{"compound": "SnS-type PbSnSeTe monolayer with an upper Sn–Te sublayer and a lower Pb–Se sublayer", "system": "uniform polarization reversal at fixed lattice, s is the path length over all atoms", "method": "r²SCAN+rVV10", "remark": "not checked against measurements", "energy at s = 0.31 Å relative to the initial state [meV per 4-atom cell]": 1.0, "energy at s = 0.36 Å relative to the initial state [meV per 4-atom cell]": 0.3, "energy at s = 0.4 Å relative to the initial state [meV per 4-atom cell]": 0.0}